Simulation summary

- monoclinic zirconia, O_i–Hf_Zr center, charge -1, spin 1/2, about C1 symmetry, nucleus: Hf with 7 O at 2.05 to 2.26 Å, part of the defect, 3.23 Å from the atom with the most spin: r²SCAN on HSE06 geometries (remark: this charge is never the stable one) Voronoi spin population of the atom -0.005 electrons
- 4H-silicon carbide (#186), point defect Ru_Si, 4H polytype, charge -1, spin 1/2, on the hexagonal site of Si, about Cs symmetry, nucleus: Si with 4 C at 1.85 to 1.90 Å, 3.09 Å from the atom with the most spin, mean of 2 alike: r²SCAN on HSE06 geometries Voronoi spin population of the atom 0.036 electrons
- monoclinic HfO2 (P21/c), Se on O's site, charge +3, spin 1/2, on the O site with 3 Hf at a mean 2.08 Å, about C1 symmetry, nucleus: Hf with 6 O at 2.00 to 2.30 Å and 1 Se at 2.55 Å, 2.55 Å from the atom with the most spin: DD-PBE0 on HSE06 geometries (remark: this charge is never the stable one) Voronoi spin population of the atom 0.001 electrons
- quartz (silica) (#154), Na_i–N_O center, charge +1, spin 1/2, about C1 symmetry, nucleus: Si with 3 O at 1.59 to 1.63 Å and 1 N at 1.72 Å, 1.72 Å from the atom with the most spin: r²SCAN on HSE06 geometries Voronoi spin population of the atom 0.002 electrons
- diamond cubic Si (Fd-3m), Ga on Si's site next to interstitial Ni, charge 0, spin 1/2, about Cs symmetry, nucleus: Si with 4 Si at 2.36 Å, 5.88 Å from the atom with the most spin, mean of 2 alike: DD-PBE0 on HSE06 geometries Voronoi spin population of the atom 0.018 electrons
- zinc-blende gallium phosphide (#216), V_P–Mg_Ga center, charge -3, spin 1/2, about Cs symmetry, nucleus: Ga with 4 P at 2.35 to 2.38 Å, 4.17 Å from the atom with the most spin, mean of 2 alike: r²SCAN on HSE06 geometries Voronoi spin population of the atom 0.026 electrons
- zinc-blende SiGe (F-43m), Nb on Si's site, an ordered alloy, charge -1, spin 1, about Td symmetry, nucleus: Si with 4 Ge at 2.40 Å, 6.79 Å from the atom with the most spin, mean of 12 alike, the higher in isotropic coupling's size of 2 such: DFT-HSE06 Voronoi spin population of the atom 0.000 electrons
- beta-Si3N4 (P63/m), Pd on Si's site, charge 0, spin 1, about C1 symmetry, nucleus: Si with 4 N at 1.68 to 1.74 Å, 3.07 Å from the atom with the most spin: r²SCAN on HSE06 geometries (remark: the ground state is unsure) Voronoi spin population of the atom 0.011 electrons
- cubic yttrium oxide (#206), V_O–Al_Y center, charge +1, spin 1/2, on the Y site with 6 O at a mean 2.28 Å, about C1 symmetry, nucleus: O with 4 Y at 2.21 to 2.35 Å, 2.21 Å from the atom with the most spin: r²SCAN on HSE06 geometries Voronoi spin population of the atom 0.068 electrons
- α-alumina, point defect Rh_i, charge +2, spin 1/2, about Ci symmetry, nucleus: Rh with 6 O at 2.01 to 2.16 Å and 2 Al at 2.27 to 2.28 Å, part of the defect and with the most spin: PBEsol on HSE06 geometries Voronoi spin population of the atom 0.656 electrons
- diamond-cubic germanium (#227), vanadium interstitial, at the measured lattice, charge +1, spin 2, about Td symmetry, nucleus: Ge with 4 Ge at 2.43 to 2.45 Å, 5.01 Å from the atom with the most spin, mean of 4 alike: DD-PBE0 on HSE06 geometries (remark: a mean over unlike nuclei or directions) Voronoi spin population of the atom 0.010 electrons
- 2H-aluminum nitride, S_N–Hf_Al center, charge +1, spin 1/2, about Cs symmetry, nucleus: Hf with 4 N at 2.03 to 2.40 Å and 1 S at 2.41 Å, part of the defect and with the most spin: DFT-HSE06 Voronoi spin population of the atom 0.510 electrons, s-orbital spin population in the atom's PAW sphere 0.002 electrons, p-orbital spin population in the atom's PAW sphere 0.003 electrons, d-projected spin magnetization within the atom's PAW sphere 0.421 electrons
- wurtzite GaN (P63mc), Sn on Ga's site next to interstitial F, charge +1, spin 1/2, about C1 symmetry, nucleus: F with 1 Ga at 1.90 Å, 1 N at 2.16 Å and 1 Sn at 2.23 Å, part of the defect, 2.16 Å from the atom with the most spin: PBEsol on HSE06 geometries Voronoi spin population of the atom 0.071 electrons
- rutile germanium dioxide, point defect Tc_Ge, charge 0, spin 3/2, about D2h symmetry, nucleus: Tc with 6 O at 1.97 to 1.98 Å, part of the defect and with the most spin: PBEsol on HSE06 geometries Voronoi spin population of the atom 2.194 electrons
- zinc-blende indium phosphide, point defect Mn_In, charge -1, spin 5/2, about Td symmetry, nucleus: In with 4 P at 2.55 to 2.56 Å, 7.22 Å from the atom with the most spin, mean of 12 alike: DD-PBE0 on HSE06 geometries Voronoi spin population of the atom 0.000 electrons
- rutile (titanium dioxide), point defect Tc_Ti, charge +1, spin 1, about C2 symmetry, nucleus: Tc with 6 O at 1.85 to 2.04 Å, part of the defect and with the most spin: PBEsol on HSE06 geometries Voronoi spin population of the atom 1.342 electrons
- cubic gallium arsenide, Zn_Ga–Ga_As center, charge 0, spin 1/2, about Cs symmetry, nucleus: Ga with 1 Ga at 2.40 Å and 3 As at 2.44 to 2.49 Å, 2.4 Å from the atom with the most spin: r²SCAN on HSE06 geometries (remark: probably depends on the cell's size) Voronoi spin population of the atom -0.002 electrons
- HfZrO4 (Pc), F on O's site next to Mg on Hf's site, polar orthorhombic phase, Hf and Zr in alternate (001) planes, charge 0, spin 1/2, on the O site with 1 Hf and 2 Zr at a mean 2.11 Å, about C1 symmetry, nucleus: Hf with 7 O at 2.02 to 2.26 Å, 2.26 Å from the atom with the most spin: r²SCAN on HSE06 geometries (remark: this charge is never the stable one) Voronoi spin population of the atom -0.012 electrons
- sinoite (disilicon dinitride oxide), vanadium substitutional on Si, charge -1, spin 1, about C1 symmetry, nucleus: Si with 1 O at 1.63 Å and 3 N at 1.67 to 1.74 Å, 3.02 Å from the atom with the most spin: r²SCAN on HSE06 geometries Voronoi spin population of the atom 0.006 electrons
- hexagonal lanthanum oxide (#164), point defect Co_La, charge -2, spin 1, about C1 symmetry, nucleus: La with 7 O at 2.33 to 2.99 Å, 3.43 Å from the atom with the most spin, mean of 2 alike: PBEsol on HSE06 geometries Voronoi spin population of the atom -0.004 electrons
- bixbyite indium oxide (#206), Zn_In–F_O center, charge +1, spin 1/2, on the In site with 6 O at a mean 2.19 Å, about C1 symmetry, nucleus: F with 3 In at 2.18 to 2.35 Å, part of the defect, 3.65 Å from the atom with the most spin: r²SCAN on HSE06 geometries Voronoi spin population of the atom -0.002 electrons